| Crystal | Space group | System | Method | Remark | Result |
|---|---|---|---|---|---|
| VBa$_{2}$N$_{3}$ | Cmce, orthorhombic | vanadium vacancy (Vac$_\text{V}$) | r²SCAN with HSE06 band edges | further charges may be stable | number of unpaired spins in charge state -1 2 |
| InVO4 | Cmcm | interstitial O | r²SCAN with HSE06 band edges | - | number of unpaired spins in charge state +2 2 |
| AlTaO4 | C2/m | Ta vacancy | r²SCAN with HSE06 band edges | - | number of unpaired spins in charge state +3 2 |
| ordered W$_{0.5}$Mo$_{0.5}$O$_{3}$ | Amm2, orthorhombic | Ni at the W position (NiW) | r²SCAN with HSE06 band edges | - | number of unpaired spins in charge state 0 2 |
| TaCu$_{2}$AgSe$_{4}$ | P$\bar{4}$2m, tetragonal | Mg at the Cu position (MgCu) | r²SCAN+rVV10 with HSE06 band edges | - | number of unpaired spins in charge state -1 2 |
| strontium tin oxide | Imma, orthorhombic | Sn vacancy (VSn) | r²SCAN with HSE06 band edges | The perfect crystal gains by a distortion that a defect or a carrier set off in another calculation, so it is probably unstable at 0 K, and these numbers are for the undistorted form | number of unpaired spins in charge state +4 2; number of unpaired spins in charge state +3 1; number of unpaired spins in charge state +1 1; number of unpaired spins in charge state 0 0.00; number of unpaired spins in charge state -3 1; number of unpaired spins in charge state -4 0.00 |
| Ca$_{4}$CN$_{4}$ | Pnma, orthorhombic | Ca vacancy (VCa), site 4c at 0.38 0.25 0.88 | r²SCAN with HSE06 band edges | - | number of unpaired spins in charge state +2 2; number of unpaired spins in charge state +1 1; number of unpaired spins in charge state 0 2 |
| Sr$_{3}$B$_{6}$O$_{11}$F$_{2}$ | P2$_{1}$, monoclinic | O on the F site (OF), site 2a at 0.34 0.44 0.9 | r²SCAN with HSE06 band edges | - | number of unpaired spins in charge state +2 1 |